bare Ru(0001) versus amorphous SiO2 with 4.1 OH per nm², initial uptake of tricarbonyl(trimethylenemethane)ruthenium after the inhibitor 2,2,6,6-tetramethyl-3,5-heptanedione (enol) (100 Pa; a full layer wherever it stays), precursor at 10 Pa
functional: transition-state theory on r²SCAN+rVV10 (no better than guessing on published processes)
remark: this method missed its lab check on sticking probabilities; first steps on ideal surfaces, not a film's selectivity; one patch of a glass that a learned potential made; the limits are for a further step that takes 1 s or no time; the reference surface relaxed to a lower form; the slab has a lower form; this approach missed its lab check on selectivity; uptake on Ru(0001) is rough; uptake on SiO2 is rough
lower bound on the uptake rate on Ru(0001) relative to that on SiO₂ at 250 °C, as log10: -0.4
lower bound on the uptake rate on Ru(0001) relative to that on SiO₂ at 350 °C, as log10: -0.2
upper bound of log_10(r_Ru(0001)/r_SiO₂), r = uptake rate, at 250 °C: 1.8
upper bound of log_10(r_Ru(0001)/r_SiO₂), r = uptake rate, at 350 °C: 1.6